U₄Sb₄BiAs₃ in I-42m, tetragonal by PET-OMat-S (machine-learned potential) → E_form -0.28 eV per atom
Li₂BaCd₂SiGe in C2/m, monoclinic by OFR2 (remark: doubtful: it includes the strain energy of another functional's geometry) → E_form -0.40 eV per atom
Cd4SeS2Te in Cm by LDA → E_form -0.53 eV per atom
LuRe2 in P63/mmc by PBEsol → E_form -0.27 eV per atom
HgGeSb2 in I-42d by r²SCAN+D3(BJ)-ATM+SOC (remark: doubtful: it includes the strain energy of another functional's geometry) → E_form 0.06 eV per atom
Ni₃AgAl₄ in P4/mmm, tetragonal by r²SCAN → E_form -0.52 eV per atom
Hf2Ti2Ni4Si3Ge in Cm by SevenNet-l3i5 (machine-learned potential) → E_form -0.75 eV per atom
Sr₂Zn₂In₅Ga in Amm2, orthorhombic by r²SCAN → E_form -0.42 eV per atom
Y₂AgSn in P4/mmm, tetragonal by rMS-RPBEl → E_form -0.58 eV per atom
Nb₃V₃Fe₂ in Fmmm, orthorhombic by MACE-MPA-0 (machine-learned potential) → E_form 0.00 eV per atom
SnPb₇S₂Se₄Te₂ in I4/mmm, tetragonal by HSE06 (remark: doubtful: it includes the strain energy of another functional's geometry) → E_form -0.50 eV per atom
fergusonite DyNbO₄ by PBEsol → E_form -3.17 eV per atom